## actinium copper oxide (Ac2CuO4) (space group No. 139)
r2SCAN+U results
electrons per atom (filled shells, Cu 3d): 9.2
band centre from the valence band top (filled shells, Cu 3d): -3.53 eV
electrons per atom (filled shells, Ac 6d): 1.1
band centre from the valence band top (filled shells, Ac 6d): -2.66 eV
electrons per atom (filled shells, Ac 5f): 0.4
band centre from the valence band top (filled shells, Ac 5f): -2.21 eV